SevenNet-l3i5 (machine-learned potential) predicts that ordered Sc0.2Ga0.4Al0.4N (R3m, No. 160) has a Voigt–Reuss–Hill shear modulus of 66.60 GPa, a VRH Young's modulus of 177.1 GPa, an elastic modulus C11 of 310.5 GPa, an elastic modulus C12 of 118.4 GPa, an elastic modulus C13 of 86.92 GPa and an elastic modulus C33 of 349.4 GPa. DFT (LDA) predicts that BiTeS2 (C2, No. 5) has a Voigt–Reuss–Hill shear modulus of 8.78 GPa, a VRH Young's modulus of 23.58 GPa and a polycrystalline Poisson's ratio ν (Hill average) of 0.343.